First-principles data

## Ru5Ir2Ni3 [P3m1, no. 156]
DFT-PBEsol results
lattice parameter a: 2.674 Å
c-axis length: 20.64 Å

## CsKS [Pnma]
SevenNet-l3i5 (machine-learned potential) results
heat of formation: -1.06 eV atom⁻¹

## ZrTi6Sn3Si [R3m, no. 160]
OFR2 results
DOS within ~0.4 eV of E_F: 0.911 states/eV per atom
mixing energy relative to ZrTi6Sn4 and ZrTi6Si4 in the R-3m structure: -14.00 meV/atom

## RbK2Bi [P-6m2], (11-20) surface, 12.4 Å film
r2SCAN+D4 results
E_vac − E_VBM: 2.57 eV

## TiWMoAl [F-43m, no. 216], (110) face, t_film = 8.8 Å
EAM (force field) results
E_surf: 1.61 J/m^2

## Sr3PtPd8 [C2/m, no. 12], neutral strontium monovacancy (16-fold site), simulation box of 36 atoms
DFT-PBEsol results
DOS within ~0.4 eV of E_F: 0.678 states/eV per atom

## Cs2PdBi2 [Cmcm, no. 63]
DFT-PBEsol results
theoretical energy gap: 0.51 eV

## Ca2HfO4 [Pbam]
evGW0@r2SCAN results
theoretical energy gap: 6.21 eV

## K2MgC2O6 [R-3m, no. 166], silver at the magnesium position, 1 out of 4
MS-PBEl results
remark: doubtful: the moment doesn't fit the electron count, so bands are partly filled on this k-mesh
total spin moment per cell: 0.798 μB
maximum atom-resolved spin moment: 0.379 μB

## Nb [Im-3m]
WC results
DOS within ~0.4 eV of E_F: 1.484 states/eV per atom

## CsRb3RhO4 [Cm, no. 8]
DFT-HSE06 results
theoretical energy gap: 2.50 eV

## Zr2TiAu [P4/mmm, no. 123], (110) face, t_film = 6.6 Å
DFT-HSE06 results
remark: doubtful: it includes the strain energy of another functional's geometry
E_surf: 1.68 J/m^2

## NbWGe4 [C2/m, no. 12], (110) face, t_film = 9.3 Å
SCAN results
DOS within ~0.2 eV of E_F: 0.509 states/eV per atom

## Lu3Ru2Ge3 [Cmcm, no. 63], (110) face, t_film = 7.8 Å
DFT-r2SCAN results
DOS within ~0.2 eV of E_F: 0.571 states/eV per atom

## BaMgAu2Zn2 [P-3m1, no. 164], (10-10) face, t_film = 3.9 Å
DFT-PBEsol results
E_surf: 1.04 J/m^2

## IrNiCu2Al4 [Cmm2, no. 35], neutral iridium-on-nickel antisite defect, pure-element reservoirs, 32-atom supercell
DFT-r2SCAN results
E_form: -1.45 eV

## Mg2CdO3 [C2/c, no. 15]
vdW-DF-cx results
remark: doubtful: it includes the strain energy of another functional's geometry
heat of formation: -2.32 eV atom⁻¹

## InGaSTe [R3m], sheet, 2 layers
HSE06+D3 results
remark: doubtful
E_vac − E_CBM: 4.65 eV

## ZnAlGaSe4 [Imma, no. 74]
GAM results
incompressibility: 53 GPa

## Y2CI2 [R-3m], sheet, 2 layers
rVV10 results
orientationally averaged effective hole mass (harmonic average): 0.360 m_e

## Ti4Zr2CoRh5 [I4/mmm]
HSE12 results
theoretical energy gap: 0.00 eV

## PtCoNiCuRu4 [I4mm, no. 107]
DFT-PBEsol results
DOS within ~0.4 eV of E_F: 1.308 states/eV per atom
spin polarization near the Fermi level: -8.80 %
maximum atom-resolved spin moment: 1.159 μB
mixing energy relative to PtNi2CuRu4 and PtCo2CuRu4 in the P4mm structure: 8.276 meV/atom

## ordered ScTa0.5Nb0.5Ge [P-4m2, no. 115]
MACE-MPA-0 (machine-learned potential) results
remark: doubtful: the cell is unstable against strain in DFT
G_Hill: 32.22 GPa
Young's modulus (Voigt–Reuss–Hill average): 88.54 GPa
elastic stiffness c11: 158.9 GPa
elastic stiffness c12: 157.8 GPa
elastic stiffness c13: 57.08 GPa
elastic stiffness c33: 199.1 GPa

## W2TiMoTe8 [P1], neutral Te-on-W antisite, 24-atom cell, from the pure elements
DFT (LDA) results
remark: doubtful: it includes the strain energy of another functional's geometry
E_form: 1.85 eV

## VAu3 [P63/mmc, no. 194]
DFT-PBEsol results
remark: not the ground state
magnetic moment per atom: 0.63 μB per atom

## In2Si2O7 [Fd-3m], Ge substituting for O (4-fold site), 1 in 28
DFT-HSE06 results
energy of substitution: 9.05 eV

## ScZrSi [P4/nmm], (100) surface, 12.0 Å film
DFT-r2SCAN results
E_surf: 1.63 J/m^2

## CuAu5Sn4 [I4, no. 79], (110) face, t_film = 5.9 Å
DFT-r2SCAN results
E_surf: 0.49 J/m^2

## ZrTe2 [P63mc, no. 186], ultrathin sheet, 3 layers thick
r2SCAN+D3(BJ) results
cleaving energy: 0.35 J/m^2

## ordered Hf0.5Ti1.5CN [P4mm, no. 99]
DFT-HSE06 results
DOS within ~0.2 eV of E_F: 0.213 states/eV per atom

## Ba3Pd3Cu [C2/m, no. 12]
DFT-PBEsol results
heat of formation: -0.39 eV atom⁻¹

## HfRuPtSi2 [I-4m2], neutral Ru-on-Pt antisite, 45-atom cell, from the pure elements
DFT-r2SCAN results
E_form: 0.13 eV